Simulation summary

SOGGA run on Pt8Zr [I4/mmm] finished: calculated VBM–CBM gap = 0.0 eV
mBEEF run on HfZrTiS6 [Cm] finished: directional harmonic mean hole mass ⟨1/mh*⟩⁻¹ = 0.775 mₑ